{"formula": "GaAl₃P₄S₁₂Se₄", "sg": "P1", "xc": "r²SCAN", "hole effective mass mh* harmonically averaged over directions [m0]": 0.951}
{"formula": "Ca₂SbH", "sg": "P4/nmm", "xc": "LMBJ", "hole effective mass mh* harmonically averaged over directions [m0]": 0.607}
{"formula": "C₅RuSe₅", "sg": "C2/c", "case": "external pressure of 4 GPa", "xc": "r2SCAN+rVV10+SOC", "hole effective mass mh* harmonically averaged over directions [m0]": 1.023}
{"formula": "HfZr2Se6", "sg": "P-31c", "case": "+1% biaxial strain in the (0001) plane", "xc": "rev-vdW-DF2", "remark": "doubtful: the gap is so narrow that the bands may be inverted", "hole effective mass mh* harmonically averaged over directions [m0]": 0.424}
{"formula": "AuAgBa₄O₆", "sg": "Cmcm", "case": "external pressure of 20 GPa", "xc": "GGA-PBEsol", "hole effective mass mh* harmonically averaged over directions [m0]": 0.545}
{"formula": "C7H3IN4", "sg": "P21", "case": "at 1.5 GPa", "xc": "GLLB-SC", "hole effective mass mh* harmonically averaged over directions [m0]": 1.812}
{"formula": "C₄H₄GaI₃N₂", "sg": "P1̄", "case": "(001) biaxial strain, ε = +1.6%", "xc": "HSE06+D3(BJ)", "remark": "doubtful", "hole effective mass mh* harmonically averaged over directions [m0]": 1.954}
{"formula": "InGdS₂", "sg": "R3̄m", "xc": "GGA-PBEsol", "hole effective mass mh* harmonically averaged over directions [m0]": 0.252}
{"formula": "C₁₁H₁₇NO₃", "sg": "P1", "case": "-1.5% [001] uniaxial strain", "xc": "HSE06+D3(BJ)", "remark": "doubtful", "hole effective mass mh* harmonically averaged over directions [m0]": 5.798}
{"formula": "BiZnBaNa", "sg": "F4̄3m", "xc": "GGA-PBEsol", "remark": "doubtful", "hole effective mass mh* harmonically averaged over directions [m0]": 0.164}
{"formula": "Sr₃BaSeTe₃", "sg": "Amm2", "case": "(010) biaxial strain, ε = -2%", "xc": "GGA-PBEsol", "hole effective mass mh* harmonically averaged over directions [m0]": 0.362, "total energy per atom referenced to zero strain [meV per atom]": 9.478, "avg. in-plane stress (+ = tension) [GPa]": -2.210}
{"formula": "GaIn₅P₅As", "sg": "P3m1", "xc": "r²SCAN", "hole effective mass mh* harmonically averaged over directions [m0]": 0.179}